DFT results

We ran r2SCAN on HSE06 geometries on W_C in cubic diamond (carbon) (charge 0, spin 1, about Td symmetry, nucleus: C with 4 C at 1.54 to 1.56 Å, 2.96 Å from the atom with the most spin, mean of 12 alike) (remark: in a test radical the isotropic part was over 25% off the all-electron value) and found that its isotropic ¹³C hyperfine coupling a is 0.13 MHz and its axial ¹³C hyperfine coupling b (A∥ = a + 2b) is 0.64 MHz.

When the Mg_Si–P_Si pair in 4H-silicon carbide (4H polytype, charge +1, spin 1, on the quasi-cubic site of Si and the quasi-cubic site of Si, about C1 symmetry, nucleus: C with 3 Si at 1.83 to 1.84 Å and 1 Mg at 2.10 Å, 3.42 Å from the atom with the most spin) is calculated with DD-PBE0 on HSE06 geometries, the isotropic ¹³C hyperfine coupling a is 11.5 MHz, the axial ¹³C hyperfine coupling b (A∥ = a + 2b) is 9.73 MHz and the net spin on the atom (in its Voronoi cell) is 0.206 electrons.